{"formula": "amorphous HfO₂ film surface with an areal OH density of 6.7/nm²", "case": "reaction SiMe2(nOct)(NMe2) → SiMe2(nOct)* + NMe2* (SiMe2(nOct)(NMe2) = (dimethylamino)dimethyl(octyl)silane), 2.39 nm² periodic slab model", "xc": "optB88-vdW//r2SCAN+rVV10", "remark": "not checked against measurements; one patch of a glass that a learned potential made; other bonds change too", "ΔE_r for forming the adsorbed products from the non-interacting reactants [eV]": -1.25}
{"formula": "pristine TiN(100)", "case": "reaction Ru(tmm)(CO)3 → Ru(tmm)(CO)2* + CO* (Ru(tmm)(CO)3 = tricarbonyl(trimethylenemethane)ruthenium) at a full inhibitor layer of dichlorodimethylsilane (bound by SiMe2Cl2 → SiC2H6Cl* + Cl*; 1.7 per nm²), less one molecule per cell,, 1.78 nm² periodic slab model", "xc": "optB88-vdW//r2SCAN+rVV10", "remark": "not checked against measurements; from a constrained structure, not a true saddle; its electronic state is in doubt", "reaction barrier from the adsorbed state [eV]": 0.99}
{"formula": "clean (110) surface of tungsten", "case": "tetrakis(dimethylamido)hafnium adsorbed on a full inhibitor layer of pentanenitrile (bound by BuCN → C5H8N* + ½ H2; 2.7 per nm²), in-plane cell area 1.48 nm², pressure of the gas 10 Pa", "xc": "transition-state theory on optB88-vdW//r2SCAN+rVV10", "remark": "not checked against measurements; with estimated vibrations", "base-10 logarithm of the equilibrium fractional coverage of the intact adsorbate at 250 °C, without reactions": -5.7}
{"formula": "amorphous SiO2 with 4.1 OH per nm²", "case": "reaction O-H* + Ru(EtCp)2 → O-Ru(EtCp)* + EtCpH (Ru(EtCp)2 = bis(ethylcyclopentadienyl)ruthenium) at a full inhibitor layer of (3-aminopropyl)triethoxysilane (bound by APTES + H* → SiC7H18NO2* + C2H6O; 1.4 per nm²), less one molecule per cell,, 1.45 nm² cell, gas at 10 Pa", "xc": "transition-state theory on optB88-vdW//r2SCAN+rVV10", "remark": "not checked against measurements; one patch of a glass that a learned potential made; the slab has a lower form; with estimated vibrations", "decadic logarithm of the rate constant for release of the gaseous product from the surface in s⁻¹ at 250 °C": 6.0, "log10 of the reactive sticking coefficient at 250 °C": -16.0}